DD-PBE0 on HSE06 geometries predicts that the (Al(Ga) + Zn(Ga)) complex in wurtzite gallium mononitride (charge 0, spin 1/2, about C1 symmetry, nucleus: Ga with 4 N at 1.93 to 1.96 Å, 1.95 Å from the atom with the most spin, the highest in isotropic coupling's size of 3 such) (remark: the isotropic part lacks core polarization) has an isotropic hyperfine parameter a(⁶⁹Ga) of -82.0 MHz and a b(⁶⁹Ga) (axial hf term, A∥ = a + 2b) of 1.68 MHz. hybrid DFT (HSE06) predicts that the (C(O) + Mg(Ga)) complex in monoclinic gallium sesquioxide (charge +2, spin 1/2, on the O site with 3 Ga at a mean 1.91 Å and the Ga site with 6 O at a mean 2.00 Å, about C1 symmetry, nucleus: Ga with 4 O at 1.79 to 1.94 Å, 2.67 Å from the atom with the most spin) (remark: the isotropic part lacks core polarization) has an isotropic hyperfine parameter a(⁶⁹Ga) of 77.4 MHz and a b(⁶⁹Ga) (axial hf term, A∥ = a + 2b) of 4.67 MHz.